Simulation summary

## TiMoN(110) (I41md), 7.4 Å film
r²SCAN results
surface energy γ: 2.88 J/m^2

## NaIn(110) (Pm-3m), 10.7 Å film
PBE results
surface energy γ: 0.19 J/m^2

## NbSi2C3(11-20) (P3m1), 7.9 Å film
r²SCAN results
remark: doubtful: it includes the strain energy of another functional's geometry
surface energy γ: 2.10 J/m^2

## niobium diphosphide(100) (C2/m), 15.4 Å film
PBEsol results
surface energy γ: 2.45 J/m^2